## Li3N (space group Fm-3m, cubic)
r²SCAN results
density: 1.89 g/cm³
energy above competing phases: 146 meV/atom
cohesive energy: 2.68 eV/atom
measured: Li3N (P6/mmm): density = 1.3 g/cm³